r²SCAN+rVV10 shifted to the HSE06 gap predicts that C₁₈H₁₄F₄I₂N₄ (No. 12) has a long-wavelength refractive index of 1.83, an optical permittivity ε_opt of 3.36, a refractive index at 589 nm of 1.89, a birefringence Δn at long wavelengths of 0.450, a Δn at 589 nm of 0.508 and an Abbe no. of 21.
DFT-r2SCAN gives YRe₄Si₂ (No. 136) a principal component of the electric field gradient at the yttrium site of 3.02 ×10²¹ V/m², a ηQ(Y) of 0.18, a principal component of the electric field gradient at the rhenium site of 6.85 ×10²¹ V/m², a ηQ(Re) of 0.93, an abs(CQ) for Re of 321 MHz and a Re NQR frequency ν_NQR (highest line) of 85.9 MHz.
r²SCAN+rVV10 predicts that Ba₃Ga₂As₄ (No. 12) has a number of electrons in occupied 5p states per Ba atom of 6.0, a barycentre of the filled part of the Ba 5p band referenced to the Fermi energy of -13.54 eV, a number of electrons in occupied 4s states per Ga atom of 1.1, a barycentre of the filled part of the Ga 4s band referenced to the Fermi energy of -6.97 eV, a number of electrons in occupied 4p states per Ga atom of 1.9 and a number of electrons in occupied 4s states per As atom of 1.7.
DFT-r2SCAN gives Zr6PdZn (I4/mmm) a mean Zr Bader volume of 20.5 Å^3, a mean Pd Bader volume of 24.2 Å^3 and a mean Zn Bader volume of 20.1 Å^3.
DFT-r2SCAN gives ordered YPt₂Ga₀.₅Al₀.₅ (No. 164) a modulus of rigidity (G) of 48.6 GPa, a Young's modulus of 131 GPa, a Poisson's ratio ν of 0.34, a theoretical density of 11.7 g cm⁻³, a bulk modulus (K) of 138 GPa and an A^U of 0.20.
r²SCAN+U gives Mg30FeAlO32 (P4/mmm) a minimum Al–O interatomic distance of 1.85 angstrom, a minimum Mg–O interatomic distance of 2.01 angstrom and a minimum Fe–O interatomic distance of 2.19 angstrom.
DFT-r2SCAN gives Sr₂MnPt₂ (No. 71) a principal component of the electric field gradient at the strontium site of -5.94 ×10²¹ V/m², a ηQ(Sr) of 0.94, an abs(CQ) for Sr of 43.8 MHz, a Sr NQR frequency ν_NQR (highest line) of 6.75 MHz, a principal component of the electric field gradient at the manganese site of 8.19 ×10²¹ V/m² and a ηQ(Mn) of 0.90.
r²SCAN+rVV10 gives BaSr₂SnS₄ (No. 74) an electron mass parallel to the b-axis of 0.36 m0, an electron effective mass along [100] of 0.40 m0 and a me*[001] of 1.1 m0.